DFT results

compound & symmetry & functional & worst-axis ρ$_{0λ}$ [×10⁻¹⁶ Ω m²] \\
\hline
tetragonal Sn$_2$Pd & I4$_1$/acd & r2SCAN & 27.0 \\
tetragonal Ag$_4$Cu$_3$ & I4/mmm & r2SCAN & 9.47 \\
orthorhombic TiY & Pbcm & r2SCAN & 344 \\
tetragonal Ga$_{10}$PtSr$_2$ & I4/mmm & r2SCAN & 38.5 \\
orthorhombic SnIn$_4$Ag & Fddd & r2SCAN & 11.9 \\
orthorhombic Pd$_6$NiTi$_2$ & Fmmm & r2SCAN & 23.3 \\
Ca2Ru2Al & Immm & r2SCAN & 53.6 \\
orthorhombic Al$_4$Au$_4$Y$_3$ & Immm & r2SCAN & 29.0 \\